barium tantalum oxide Ba2TaO4 in I4/mmm, #139, (001)-oriented surface, 6.6 Å film
functional: DFT-r2SCAN
average nearest-neighbor distance ⟨dNN⟩: 2.251 angstrom
slab thickness between the outermost nuclei: 4.103 angstrom
separation of the closest pair of atoms: 1.964 angstrom

barium palladium telluride BaPdTe in I41md, #109, (110)-oriented surface, 11.4 Å film
functional: DFT-r2SCAN
average nearest-neighbor distance ⟨dNN⟩: 2.874 angstrom
slab thickness between the outermost nuclei: 10.21 angstrom
separation of the closest pair of atoms: 2.604 angstrom

Fe3Co2Ni7 in C2, (001) surface, 12.1 Å film
functional: DFT-PBEsol
average nearest-neighbor distance ⟨dNN⟩: 2.426 angstrom
slab thickness between the outermost nuclei: 10.02 angstrom
separation of the closest pair of atoms: 2.393 angstrom

YbPt2B in P6222, (11-20) surface, 6.2 Å film
functional: DFT-r2SCAN
average nearest-neighbor distance ⟨dNN⟩: 2.224 angstrom
slab thickness between the outermost nuclei: 5.418 angstrom
separation of the closest pair of atoms: 1.936 angstrom

wolframite-type gallium tantalate in P2/c, #13, (010)-oriented surface, 11.2 Å film
functional: DFT-HSE06
average nearest-neighbor distance ⟨dNN⟩: 1.893 angstrom
slab thickness between the outermost nuclei: 9.886 angstrom
separation of the closest pair of atoms: 1.864 angstrom

manganese rhodium silicide Mn2Rh3Si in Cmmm, #65, (010)-oriented surface, 18.9 Å film
functional: DFT-PBEsol
average nearest-neighbor distance ⟨dNN⟩: 2.511 angstrom
slab thickness between the outermost nuclei: 17.03 angstrom
separation of the closest pair of atoms: 2.438 angstrom

bismuth manganese selenide BiMnSe3 in P21/m, #11, (010)-oriented surface, 7.3 Å film
functional: DFT-PBEsol
average nearest-neighbor distance ⟨dNN⟩: 2.502 angstrom
slab thickness between the outermost nuclei: 6.556 angstrom
separation of the closest pair of atoms: 2.326 angstrom

Sr3Al2SnGe in Imm2, (100) surface, 6.5 Å film
functional: DFT-r2SCAN
average nearest-neighbor distance ⟨dNN⟩: 2.872 angstrom
slab thickness between the outermost nuclei: 4.799 angstrom
separation of the closest pair of atoms: 2.434 angstrom